We ran r2SCAN-D4/SMD//B3LYP-D4 on the Si(OH)$_{3}$-N(SiH$_{3}$)$_{2}$ + NH$_{3}$ reaction in water (Si–N bond breaking, silicon nitride cluster model) (associative attack at 1 molar etchant, with 3 more water molecules included explicitly) (remark: this method missed its lab check; the change with temperature is unreliable; ωB97M-V's Si-N barriers are far below those from measured etch rates) and found that its log10 of the Eyring rate per bond in s⁻¹ (80 °C, 1 mol/L of etchant) is -4.7. When the aqueous oxidation of the Si-H bond of SiH-H on an edge of a ten-atom cage cut from silicon and capped with H, as on a (100) face (a cluster model of silicon) by peracetic acid (3 additional explicit water molecules, 1 M etchant, stepwise oxidation) is calculated with ωB97M-V/C-PCM//B3LYP-D4 (remark: this method missed its lab check; the change with temperature is unreliable), the log10 of the Eyring rate per bond in s⁻¹ (80 °C, 1 mol/L of etchant) is -10.8. We ran ωB97M-V/C-PCM//B3LYP-D4 on Si–N bond cleavage in Si(NHSiH$_{3}$)$_{2}$F-NHSiH$_{3}$ (a silicon nitride cluster model) by HF$_{2}$⁻ with NH$_{4}$⁺ in aqueous solution (associative route in 1 M pre-associated etchant with 3 extra explicit solvent waters) (remark: this method missed its lab check; the change with temperature is unreliable; ωB97M-V's Si-N barriers are far below those from measured etch rates) and found that its log10 of the Eyring rate per bond in s⁻¹ (80 °C, 1 mol/L of preassociated etchant) is 2.7. We ran ωB97M-V/C-PCM//B3LYP-D4 on the acid hydrolysis of the Si–F bond in SiH$_{2}$(SiH$_{3}$)–F (a cluster model of halogen-etched silicon) by H$_{3}$O⁺ in aqueous solution (associative attack at 1 molar etchant, with 3 more water molecules included explicitly) (remark: this method missed its lab check; the change with temperature is unreliable; probably too high, as the hydronium must stay beside the bond) and found that its log10 of the Eyring rate per bond in s⁻¹ (80 °C, 1 mol/L of etchant) is 0.0 and its log10 of the Eyring rate per bond in s⁻¹ (160 °C, 1 mol/L of etchant) is 0.7. We ran LC-ωPBE-D3(BJ)/SMD//B3LYP-D4 on the aqueous ZrF$_{3}$-OZr(OH)$_{3}$ + F⁻ reaction (Zr–O cleavage, ZrO$_{2}$ cluster model) (with 3 extra explicit water molecules and 1 M etchant, route where the new group first attaches to the metal) (remark: this method missed its lab check; the change with temperature is unreliable; the metal has fewer neighbors than in many solids, so may react far more easily than its film; the metal may hold too few waters; ωB97M-V's barriers on metals are below measured ones; forms with a further bridge, which can be much lower, were left out) and found that its log10 of the Eyring rate per bond in s⁻¹ (80 °C, 1 mol/L of etchant) is 2.4. We ran LC-ωPBE-D3(BJ)/SMD//B3LYP-D4 on hydrolytic cleavage of the silicon–germanium bond of the SiGe model compound Si(GeH$_{3}$)$_{3}$-GeH$_{3}$ by H2O in an aqueous medium (extra explicit H2O: 3, medium: pure water, mechanism: direct with no adduct) (remark: this method missed its lab check; the change with temperature is unreliable; rough, as its top isn't a saddle; ωB97M-V's barriers for Ge and SiGe are far above those from measured etch rates) and found that its log10 of the Eyring rate per bond in s⁻¹ (80 °C, in pure water) is -11.3 and its log10 of the Eyring rate per bond in s⁻¹ (160 °C, in pure water) is -8.2. We ran PBE0-D3(BJ)/SMD//B3LYP-D4 on the bond-breaking attack of water aided by ethylenediamine on the Si–Si bond of the Si model cluster Si(SiH$_{3}$)$_{2}$(OH)-SiH$_{3}$ in aqueous solution (associative attack at 1 molar etchant, with 3 more water molecules included explicitly) (remark: this method missed its lab check; the change with temperature is unreliable) and found that its log10 of the Eyring rate per bond in s⁻¹ (80 °C, 1 mol/L of etchant) is 5.4. We ran ωB97M-V/C-PCM//B3LYP-D4 on the aqueous cleavage of the Si-Si bond of Si(OH)3-SiH3 (a cluster model of silicon) by H3PO4 (3 further explicit waters, etchant at 1 mol/L, associative path) (remark: this method missed its lab check; the change with temperature is unreliable) and found that its log10 of the Eyring rate per bond in s⁻¹ (80 °C, 1 mol/L of etchant) is -3.9 and its log10 of the Eyring rate per bond in s⁻¹ (160 °C, 1 mol/L of etchant) is -2.8. We ran r2SCAN-D4/SMD//B3LYP-D4 on the aqueous cleavage of the Si-O bond of Si(OH)3-OH by HF2⁻ with NH4⁺ (associative route in 1 M pre-associated etchant with 3 extra explicit solvent waters) (remark: this method missed its lab check; the change with temperature is unreliable) and found that its log10 of the Eyring rate per bond in s⁻¹ (80 °C, 1 mol/L of preassociated etchant) is 5.2. We ran r2SCAN-D4/SMD//B3LYP-D4 on joint attack of aqueous HF and H$_{3}$O⁺ on cluster-modeled low-k organosilicate (SiF$_{3}$-CH$_{3}$) with Si-C bond rupture (associative route in 1 M pre-associated etchant with 3 extra explicit solvent waters) (remark: this method missed its lab check; the change with temperature is unreliable) and found that its log10 of the Eyring rate per bond in s⁻¹ (80 °C, 1 mol/L of preassociated etchant) is -9.2. We ran PBE0-D3(BJ)/SMD//B3LYP-D4 on the aqueous cleavage of the Si-F bond of Si(OSiH3)3-F (a cluster model of fluorinated SiO2) by HO2⁻ (keeping its O-O bond) (associative attack at 1 molar etchant, with 3 more water molecules included explicitly) (remark: this method missed its lab check; the change with temperature is unreliable) and found that its log10 of the Eyring rate per bond in s⁻¹ (80 °C, 1 mol/L of etchant) is 6.1. When the cleavage of the Si-N bond in Si(NHSiH$_{3}$)$_{2}$F-NHSiH$_{3}$ (Si3N4 cluster model) by aqueous F⁻ in the presence of NH$_{4}$⁺ (associative route in 1 M pre-associated etchant with 3 extra explicit solvent waters) is calculated with LC-ωPBE-D3(BJ)/SMD//B3LYP-D4 (remark: this method missed its lab check; the change with temperature is unreliable; ωB97M-V's Si-N barriers are far below those from measured etch rates), the log10 of the Eyring rate per bond in s⁻¹ (80 °C, 1 mol/L of preassociated etchant) is 3.9. We ran LC-ωPBE-D3(BJ)/SMD//B3LYP-D4 on the reaction in which water breaks the Si-Cl bond of aqueous SiCl(OH)$_{2}$-Cl (+3 explicit H2O, pure H2O, associative) (remark: this method missed its lab check; the change with temperature is unreliable) and found that its log10 of the Eyring rate per bond in s⁻¹ (80 °C, in pure water) is 5.6 and its log10 of the Eyring rate per bond in s⁻¹ (160 °C, in pure water) is 5.5. We ran r2SCAN-D4/SMD//B3LYP-D4 on the aqueous cleavage of the Si-O bond of SiH-O at a corner of the cage Si4O6, whose other corners bear H (a cluster model of hydrogen silsesquioxane) by water (helped by H3PO4) (associative attack at 1 molar etchant, with 3 more water molecules included explicitly) (remark: this method missed its lab check; the change with temperature is unreliable; a lower path may exist) and found that its log10 of the Eyring rate per bond in s⁻¹ (80 °C, 1 mol/L of etchant) is 3.5 and its log10 of the Eyring rate per bond in s⁻¹ (160 °C, 1 mol/L of etchant) is 3.4. We ran DLPNO-CCSD(T)/CBS//B3LYP-D4 plus ωB97M-V/SMD solvation on aqueous-phase scission of the silicon–oxygen bond in Si(OSiH$_{3}$)$_{3}$-OH (a molecular model for SiO$_{2}$) by HF (associative attack at 1 molar etchant, with 3 more water molecules included explicitly) (remark: this method missed its lab check; the change with temperature is unreliable) and found that its log10 of the Eyring rate per bond in s⁻¹ (80 °C, 1 mol/L of etchant) is 0.3. When Ge–Si bond oxidation in Ge(SiH$_{3}$)F$_{2}$-SiH$_{3}$ (SiGe cluster model) by aqueous H$_{2}$O$_{2}$ (3 additional explicit water molecules, 1 M etchant, stepwise oxidation) is calculated with ωB97M-V/C-PCM//B3LYP-D4 (remark: this method missed its lab check; the change with temperature is unreliable; ωB97M-V's barriers for Ge and SiGe are far above those from measured etch rates), the log10 of the Eyring rate per bond in s⁻¹ (80 °C, 1 mol/L of etchant) is -0.4.